crystal  functional  lattice parameter along the a axis [Å]  c [Å]  crystal density [g cm⁻³]  ⟨d<sub>NN</sub>⟩ [Å]  shortest Al–neighbor distance in the first coordination shell [Å]  maximum first-shell Al–neighbour separation r<sub>max</sub> [Å]  measured
2H-aluminum phosphide  PBEsol  3.862  6.339  2.351  2.367  2.367  2.376  AlP (cubic, F-43m): density = 2.4 g/cm³ (300 K)